Calculated properties

BaSn5 in P6/mmm | r2SCAN | formation energy -0.28 eV per atom
Be4 Co1 Li1 in No. 216 | r2SCAN | formation energy 0.00 eV per atom
Ag2 Na1 P1 S4 in No. 121 | r2SCAN+rVV10 | formation energy -0.51 eV per atom
CsMgVO4 in P63 | PBE | formation energy -2.50 eV per atom
RbCu3O2 in C2/c | r2SCAN | formation energy -0.77 eV per atom
F1 O3 Se1 Y1 in No. 11 | HSE06 | formation energy -2.49 eV per atom
Au2 Gd1 Si2 in No. 139 | PBE | formation energy -0.59 eV per atom
As2 Ga1 Li3 in No. 122 | r2SCAN | formation energy -0.73 eV per atom
Os3 V3 W2 in No. 25 | r2SCAN | formation energy -0.19 eV per atom
As2 Te3 in No. 9 | rev-vdW-DF2 | formation energy 0.05 eV per atom; vs observed: As2 Te3 (C2/m): formation enthalpy = -9 kcal/mol (298 K)
Ca1 O3 Si1 in No. 74 | r2SCAN | formation energy -3.08 eV per atom; vs observed: Ca1 O3 Si1 (wollastonite, P-1): formation enthalpy = -1630 kJ/mol, or -3.3788 eV/atom (298 K)
Ba4 Bi2 Cu2 O9 in No. 47 | r2SCAN | formation energy -1.79 eV per atom
Na2 O7 V3 in No. 147 | r2SCAN+U | formation energy -2.42 eV per atom
Mn1 Ni1 S2 in No. 58 | r2SCAN | formation energy -0.77 eV per atom
Fe1 La2 Mg1 O6 in No. 12 | r2SCAN+U | formation energy -2.99 eV per atom
HfZrNi2Si2 in P21/m, no spin | PBE | formation energy -0.91 eV per atom
Ba1 Li4 P2 in No. 166 | r2SCAN | formation energy -0.94 eV per atom
Co4 Fe1 Si2 Ti1 in No. 166 | r2SCAN | formation energy -0.53 eV per atom
Rb2Cu3O4 in R-3m | r2SCAN+rVV10 | formation energy -1.01 eV per atom
Nb7Ni6 mu phase | r2SCAN | formation energy -0.21 eV per atom
AgMnFeO4 in P2/m | r2SCAN+U | formation energy -1.41 eV per atom
Ca5Rh9B2Bi2 in P-6m2 | r2SCAN | formation energy -0.60 eV per atom
Ba3 O16 Pb3 V4 in No. 1 | r2SCAN | formation energy -2.60 eV per atom
Si2 Sm4 Tl3 in No. 65 | r2SCAN | formation energy -0.61 eV per atom